{"formula": "amorphous InGaZnO4 of low density (5.53 g/cm³)", "case": "O atom (bonded to 1 In, 1 Ga and 1 Zn; 3.26 Å from the defect) at interstitial H (charge -1; as a hydroxyl; nearest metals Zn at 2.6 Å, In at 2.8 Å, Ga at 2.9 Å, Ga at 2.9 Å and In at 3.1 Å)", "xc": "LAK on r2SCAN geometries", "remark": "such values missed their lab check; a learned potential made the glass; it may ionize in a larger cell; metals trap two of the electrons, and in HSE06 such forms are almost never as stable as charge +1", "electric quadrupole coupling constant C_Q of the O-17 nucleus [MHz]": 4.35}
{"formula": "gallium zinc oxide (amorphous, 1 Ga per 1 Zn)", "case": "O atom (bonded to 3 Ga; 3.78 Å from the defect) at an O vacancy holding one H (charge -1; as H on metal; the missing O was bonded to 2 Ga and 1 Zn; nearest metals Ga at 1.9 Å, Zn at 1.9 Å, Ga at 2.4 Å, Zn at 3.2 Å and Ga at 3.3 Å)", "xc": "LAK on r2SCAN geometries", "remark": "such values missed their lab check; a learned potential made the glass; metals trap two of the electrons, and in HSE06 such forms are almost never as stable as charge +1", "electric quadrupole coupling constant C_Q of the O-17 nucleus [MHz]": 5.69}
{"formula": "amorphous In-Ga-Zn oxide (In:Ga:Zn = 10:1:1)", "case": "O atom (bonded to 2 In and 1 Zn; to 3 In and 1 Zn without the defect; 3.51 Å from the defect) at interstitial H (charge -1; as a hydroxyl; nearest metals In at 2.4 Å, In at 2.5 Å, In at 2.6 Å, In at 2.7 Å and In at 2.9 Å)", "xc": "LAK on r2SCAN geometries", "remark": "such values missed their lab check; a learned potential made the glass; the structure isn't a minimum in HSE06; it may ionize in a larger cell; metals trap two of the electrons, and in HSE06 such forms are almost never as stable as charge +1; includes a lasting rearrangement of the glass", "electric quadrupole coupling constant C_Q of the O-17 nucleus [MHz]": 4.49}
{"formula": "non-crystalline In–Ga–Zn oxide with [In]:[Ga]:[Zn] = 2:1:1", "case": "O atom (bonded to 3 In and 1 Zn; 2.87 Å from the defect) at interstitial H (charge +1; as a hydroxyl; nearest metals Ga at 2.3 Å, Zn at 2.5 Å, In at 2.7 Å, Ga at 2.7 Å and Zn at 2.8 Å)", "xc": "LAK on r2SCAN geometries", "remark": "such values missed their lab check; a learned potential made the glass", "electric quadrupole coupling constant C_Q of the O-17 nucleus [MHz]": 2.17}
{"formula": "gallium zinc oxide (amorphous, 5 Ga per 1 Zn)", "case": "O atom (bonded to 2 Ga and 1 Zn at 1.84 to 1.98 Å), quenched structure 1, no defects", "xc": "HSE06 on r2SCAN geometries", "remark": "such values missed their lab check; a learned potential made the glass", "electric quadrupole coupling constant C_Q of the O-17 nucleus [MHz]": 6.22}